Computed values

Formula  Space group  System  Functional  Remark  Result
m-ZrO2  -  V_{O}-H_{i} complex, charge +1, at a 3-fold site of O, C1 symmetry, atom: the defect's H, with 3 Zr and 2 O as neighbours  r2SCAN  the H fills the vacancy  highest single-atom vibrational wavenumber with all other atoms frozen 1306 cm⁻¹; second-highest vibrational wavenumber from the single-atom partial Hessian (all other atoms frozen) 1067 cm⁻¹; single-atom vibrational frequency in the softest direction with all other atoms frozen 725 cm⁻¹
4H-SiC  P63mc  interstitial O next to interstitial O, 4H polytype, charge -2, Cs symmetry, atom: the defect's O nearest to Si, with 4 Si as neighbours  r2SCAN  -  highest single-atom vibrational wavenumber with all other atoms frozen 722 cm⁻¹; second-highest vibrational wavenumber from the single-atom partial Hessian (all other atoms frozen) 572 cm⁻¹; single-atom vibrational frequency in the softest direction with all other atoms frozen 507 cm⁻¹
monoclinic Ga2O3  -  H_{i}-O_{i} complex, charge +1, at a 3-fold site of O, C1 symmetry, atom: the defect's O, with 1 O, 1 H and 1 Ga as neighbours  r2SCAN  -  highest single-atom vibrational wavenumber with all other atoms frozen 804 cm⁻¹; second-highest vibrational wavenumber from the single-atom partial Hessian (all other atoms frozen) 526 cm⁻¹; single-atom vibrational frequency in the softest direction with all other atoms frozen 215 cm⁻¹
monoclinic HfO2  P21/c, #14  Mg_{Hf} defect, charge -2, C1 symmetry, atom: the defect's Mg, with 7 O as neighbours  HSE06 at r²SCAN's lattice  -  highest single-atom vibrational wavenumber with all other atoms frozen 317 cm⁻¹